Within r2SCAN0, cubic Laves phase YFe2 is found to have a site-resolved spin magnetic moment of Y of 0.79 μB and a site-resolved spin magnetic moment of Fe of 3.12 μB. In the lab, YFe2 (Fd-3m) shows an ordered moment of 1.77 μB (MgCu2 type, for Fe).